Task: estimate the r2SCAN result for GaAg2Sc in F-43m, #216.
Answer: average volume of scandium atoms by Bader partitioning 11.5 Å^3, average volume of silver atoms by Bader partitioning 19.9 Å^3 and average volume of gallium atoms by Bader partitioning 19.6 Å^3

Q: What does r2SCAN give for Fe3Al8 in C2/c?
A: The average volume of iron atoms by Bader partitioning is 26.4 Å^3 and the average volume of aluminum atoms by Bader partitioning is 8.7 Å^3.

Q: What does r2SCAN+rVV10 give for KRbSiOSeS in P-1, #2?
A: The average volume of rubidium atoms by Bader partitioning is 28.9 Å^3, the average volume of potassium atoms by Bader partitioning is 22.0 Å^3, the average volume of silicon atoms by Bader partitioning is 5.0 Å^3, the average volume of oxygen atoms by Bader partitioning is 17.1 Å^3, the average volume of selenium atoms by Bader partitioning is 45.3 Å^3 and the average volume of sulfur atoms by Bader partitioning is 38.7 Å^3.

Task: estimate the r2SCAN result for SnZn2Ti in P4/mmm, #123.
Answer: average volume of titanium atoms by Bader partitioning 11.8 Å^3, average volume of zinc atoms by Bader partitioning 15.9 Å^3 and average volume of tin atoms by Bader partitioning 22.6 Å^3